Task: estimate the PET-OMAD-S+D3(BJ) (machine-learned potential) result for the (010) surface of Al4As3Sb [Cm] (4.1 Å film).
Answer: surface energy γ 0.86 J m⁻²

Q: What does optB88-vdW give for the (100) surface of tetragonal BaLaGaO4 [I4mm, no. 107] (4.0 Å slab) (remark: doubtful: it includes the strain energy of another functional's geometry)?
A: The surface energy γ is 1.04 J m⁻².

Q: What does CHGNet 0.3.0 (machine-learned potential) give for the (010) surface of ZrTiO4 [P21/m] (7.7 Å film)?
A: The surface energy γ is 0.44 J m⁻².

Task: estimate the MACE-MPA-0 (machine-learned potential) result for the (11-20) surface of trigonal Ga2AlN3 [P3m1, no. 156] (6.3 Å slab).
Answer: surface energy γ 1.71 J m⁻²

Task: estimate the PET-OMAD-S (machine-learned potential) result for the (10-10) surface of trigonal InSc2N3 [P-3m1, no. 164] (5.6 Å slab).
Answer: surface energy γ 2.75 J m⁻²

Q: What does PBE give for the (0001) surface of α-Ga2O3 (6.7 Å slab) (remark: doubtful: it includes the strain energy of another functional's geometry)?
A: The surface energy γ is 0.96 J m⁻².

Q: What does PBE give for the (10-10) surface of NiAs-type CrSb (3.5 Å slab)?
A: The surface energy γ is 0.91 J m⁻².

Q: What does PBEsol give for the (010) surface of PtGe2 [Pnnm] (15.5 Å film)?
A: The surface energy γ is 1.30 J m⁻².

Q: What does PBE give for the (100) surface of orthorhombic AgCuNiSn [Pmn2_1, no. 31] (8.9 Å slab)?
A: The surface energy γ is 0.82 J m⁻².

Task: estimate the r2SCAN result for the (11-20) surface of trigonal TiNbAlC [P-3m1, no. 164] (4.6 Å slab) (remark: doubtful: it includes the strain energy of another functional's geometry).
Answer: surface energy γ 2.63 J m⁻²

Q: What does LDA give for the (110) surface of zinc blende CdSe (10.8 Å slab) (remark: doubtful: it includes the strain energy of another functional's geometry)?
A: The surface energy γ is 0.43 J m⁻².

Q: What does PBE give for the (110) surface of purple plague (AuAl2) [Fm-3m] (10.7 Å film)?
A: The surface energy γ is 1.13 J m⁻².